Calculated properties

An O atom (neighbours Zn at 1.96 Å (which has 4 O), Zn at 2.02 Å (4 O), Zn at 2.06 Å (4 O), In at 2.22 Å (5 O)) in InGaZnO<sub>4</sub> quenched into the amorphous state at 270 K ps⁻¹ (no defects, quench #6, broadening = 1 eV, energy calibrated to expt. ZnO peak) was studied in LAK with a full core hole on r²SCAN geometries (remark: not checked against measurements; a learned potential made the glass), where its O K-edge XAS peak cross-section (1st of 3 peaks) equals 1.21 Mb, its O K-edge XAS peak cross-section (peak 2 of 3) equals 0.63 Mb and its O K-edge XAS peak height (absolute cross section, 3rd of 3 peaks) equals 0.43 Mb.